Calculated properties

At the r²SCAN level, PdTlAs (P4/nmm, No. 129) shows a D_calc of 9.08 g cm⁻³, a cohesive energy of 3.25 eV atom⁻¹ and a DOS at E_F of 0.35 per eV per atom.

At the r²SCAN+rVV10 level, Cd2ZnTe3 (Imm2, No. 44) shows a D_calc of 5.77 g cm⁻³ and a cohesive energy of 2.49 eV atom⁻¹.

According to r²SCAN+rVV10, Al4CO4 (Cmc21, No. 36) has a D_calc of 2.76 g cm⁻³, a formation energy with respect to competing phases of 27 meV atom⁻¹ and a cohesive energy of 6.32 eV atom⁻¹.

According to r²SCAN, spinel CuInSnS4 (Imma, No. 74) has a D_calc of 4.85 g cm⁻³, a formation energy with respect to competing phases of -17 meV atom⁻¹ and a cohesive energy of 3.65 eV atom⁻¹. Measurements on CuInSnS4 (cubic, Fd-3m) find a density of 4.86 g/cm³ (direct density measurement).